Computed values

Hg3Ag (space group Cmmm) by DFT (PBEsol) -> bulk elastic modulus 64 GPa
LiMgHgP (space group F-43m) by HSE06 hybrid DFT -> formation energy -0.32 eV per atom